| Crystal | System | Theory | Remark | Result |
|---|---|---|---|---|
| amorphous C–H (50 at.% C and 50 at.% H, 1.605 g/cc) | - | r²SCAN+rVV10 | a learned potential made the glass; this method failed its lab check; its conductivities tend to be low | Allen-Feldman thermal conductivity at 300 K 0.778 W/(m K); thermal diffusivity at 300 K 0.429 mm²/s |
| amorphous Te84Ge9S7 | - | r²SCAN+rVV10 | a learned potential made the glass | harmonic heat capacity (500 K) 0.213 J/(g K); harmonic heat capacity (600 K) 0.213 J/(g K) |
| amorphous C0.65H0.35 (1.858 g/cc) | - | r²SCAN+rVV10 | a learned potential made the glass | Young's modulus 127.515 GPa; mean coordination 3.267; mean bond length 1.447 Å; formation energy 0.223 eV/atom; pressure 4.120 GPa |
| amorphous Ge36As28Te26S10 | - | r²SCAN+rVV10 | a learned potential made the glass; this method failed its lab check; its conductivities tend to be low | Allen-Feldman thermal conductivity (600 K) 0.175 W/(m K) |
| amorphous Si0.8Ba0.2O0.43N0.91 | - | r²SCAN+rVV10 | a learned potential made the glass | density 3.549 g/cm³; Young's modulus 117.823 GPa; mean coordination of the cations 4.681; mean bond length 2.096 Å; formation energy -1.723 eV/atom |
| amorphous Hf62Al38 oxide | - | r²SCAN with HSE06's shift | a learned potential made the glass | theoretical Tauc gap 5.609 eV; refractive index at 633 nm 1.964 |
| amorphous Zr30Cu20Ni20Nb15Ti15 | - | r²SCAN | a learned potential made the glass | density 7.28 g/cm³ |
| amorphous Si0.4N0.4O0.2 | nitrogen-site hydrogen (HN), mean over sites | HSE06 | this method missed its lab check in oxides; a learned potential made the glass; often inside a band | vertical level above valence band (charge +1 to +2) -0.30 eV; vertical level below conduction band (charge +1 to +2) 4.88 eV |
| amorphous SiO2-BaO (36 mol% BaO, balance SiO2) | - | r²SCAN+rVV10 | a learned potential made the glass; this method failed its lab check; its conductivities tend to be low | Allen-Feldman thermal conductivity (600 K) 0.629 W/(m K) |
| amorphous Na2O-SiO2-Al2O3 (25.4 mol% Na2O and 23.9 mol% Al2O3, balance SiO2) | - | r²SCAN+rVV10 | a learned potential made the glass; this method failed its lab check; its conductivities tend to be low | Allen-Feldman thermal conductivity (100 K) 0.448 W/(m K); Allen-Feldman thermal conductivity (150 K) 0.617 W/(m K); Allen-Feldman thermal conductivity (200 K) 0.730 W/(m K); Allen-Feldman thermal conductivity (250 K) 0.810 W/(m K); Allen-Feldman thermal conductivity (400 K) 0.944 W/(m K); Allen-Feldman thermal conductivity (500 K) 0.990 W/(m K) |
| amorphous Sn0.63Zn0.26In0.11O1.685 | - | r²SCAN+rVV10 | a learned potential made the glass | harmonic heat capacity (100 K) 0.170 J/(g K); harmonic heat capacity (150 K) 0.250 J/(g K); harmonic heat capacity (200 K) 0.311 J/(g K); harmonic heat capacity (250 K) 0.357 J/(g K); harmonic heat capacity (300 K) 0.391 J/(g K); harmonic heat capacity (400 K) 0.434 J/(g K) |
| amorphous Ta0.2857O0.7143 | oxygen-site iodine (IO), mean over sites | HSE06 | this method missed its lab check; a learned potential made the glass | vertical level above valence band (charge 0 to +1) 3.31 eV; vertical level below conduction band (charge 0 to +1) 1.61 eV |
| amorphous Ge0.25Sb0.25Te0.5 | - | r²SCAN+rVV10 | a learned potential made the glass; this method failed its lab check; its conductivities tend to be low | Allen-Feldman thermal conductivity (100 K) 0.151 W/(m K); Allen-Feldman thermal conductivity (150 K) 0.157 W/(m K); Allen-Feldman thermal conductivity (200 K) 0.159 W/(m K); Allen-Feldman thermal conductivity (250 K) 0.160 W/(m K); Allen-Feldman thermal conductivity (400 K) 0.161 W/(m K); Allen-Feldman thermal conductivity (500 K) 0.162 W/(m K) |
| amorphous Zr0.7Ti0.3O2 | - | r²SCAN+rVV10 | a learned potential made the glass | mean Born charge (O) -2.61 e; mean Born charge (Ti) 5.01 e; mean Born charge (Zr) 5.34 e |
| amorphous C0.35H0.34Si0.31 (2.326 g/cc) | - | r²SCAN+rVV10 | a learned potential made the glass | harmonic heat capacity (500 K) 1.25 J/(g K); harmonic heat capacity (600 K) 1.36 J/(g K) |
| amorphous Ta2O5-doped TiO2 (16.3 mol% Ta2O5) | - | r²SCAN+rVV10 | a learned potential made the glass | harmonic heat capacity (500 K) 0.575 J/(g K); harmonic heat capacity (600 K) 0.597 J/(g K) |